Within r²SCAN ΔSCF, an O atom (neighbours Ga at 1.84 Å (which has 4 O), Ga at 1.85 Å (4 O), Zn at 2.06 Å (5 O); H at 2.27 Å; 2.27 Å from the defect) at an O vacancy holding one H (charge -1; as H on metal; the missing O was bonded to 3 In; nearest metals In at 1.9 Å, In at 1.9 Å, In at 2.0 Å, Zn at 2.9 Å and Ga at 3.5 Å) in InGaZnO4 (amorphous, quench rate = 3 K/ps) (remark: not checked against measurements; a learned potential made the glass; metals trap two of the electrons, and in HSE06 such forms are almost never as stable as charge +1; includes a lasting rearrangement of the glass; without the cell's charged background, about 0.2 eV higher per unit of positive charge) is found to have a ΔBE(O 1s) relative to the O mean in the defect-free film of -0.09 eV.